M-phase (P21/c) HfO2 (011) film with 10 layers of metal ions and vacuum on both sides, unpassivated / r2SCAN+rVV10 (remark: not checked against measurements) / surface stress along the cell's 5.09 Å edge (positive if tensile) -1.68 N/m / surface stress perpendicular to the cell's 5.09 Å edge (positive if tensile) 2.07 N/m / magnitude of the shear surface stress along the cell's 5.09 Å edge 0.29 N/m